Simulation summary

Calculations on chalcopyrite ZnSiSb2 with DFT-HSE06 yield a net spin moment of 0.00 μB/atom.